Calculated properties

ThIr3B2 (thorium iridium boride) in P6/mmm, Fe on the Ir site, 1 in every 18 substituted by DFT-PBEsol -> DOS near E_F (about ±0.4 eV) 0.429 states/eV per atom
Mg-Al compound MgAl3 in Cmmm, Si on the Al site (next to 8 Al and 4 Mg), 1 in every 24 substituted by DFT-PBE -> DOS near E_F (about ±0.4 eV) 0.342 states/eV per atom